DFT results

ordered Cd₀.₅Zn₀.₅S (010) [Cm], t_film = 7.9 Å
functional: HISS
ionisation energy: 7.04 eV

NiAlS₂ (110) [I-42d], t_film = 7.3 Å
functional: HSEsol
remark: doubtful: this k-mesh is coarse for a metal
ionisation energy: 6.60 eV

ScInZnSe₃ (010) [P2₁/m], t_film = 3.9 Å
functional: r²SCAN
ionisation energy: 5.92 eV

Cs₂CaCdI₆, (10-10)-oriented film, approximately 7 Å thick, with Cl on the outermost I sites
functional: r²SCAN
ionisation energy: 5.57 eV

CdCN₂ (10-10) [R-3m], t_film = 6.1 Å
functional: LDA
ionisation energy: 5.51 eV

TbOCl [P4/nmm], (100) surface, 5.8 Å film
functional: GGA-PBEsol
ionisation energy: 3.90 eV

ordered Ga₀.₂₅Al₀.₇₅As₀.₇₅Sb₀.₂₅ (11-20) [P3m1], t_film = 8.2 Å
functional: r²SCAN
ionisation energy: 5.42 eV

PbSnS₂ (010) [Pmmn], t_film = 5.8 Å
functional: r²SCAN
ionisation energy: 4.42 eV